First-principles data

Crystal & System & Method & Metastable ε(0/-) − E$_{v}$ [eV] & Metastable E$_{c}$ − ε(0/-) [eV] \\
\hline
m-hafnium oxide & $\mathrm{Cu_{i}}$-$\mathrm{In_{Hf}}$ associate & HSE06 & 5.25 & 0.43 \\